DFT results

## baddeleyite-type hafnium oxide, Cu–Sn defect pair (Cuᵢ–Sn_Hf), charge 0, spin 1/2, about C1 symmetry, nucleus: Cu with 3 O at 1.97 to 2.03 Å, 1 Sn at 2.45 Å and 2 Hf at 2.75 Å, part of the defect, 2.45 Å from the atom with the most spin
PBEsol on HSE06 geometries results
remark: transition-metal guests' couplings missed their lab check; this charge is never the stable one; much of the isotropic part may be the PAW potential's error; the orbital term is left out, and may be large
A_iso(⁶³Cu): 258 MHz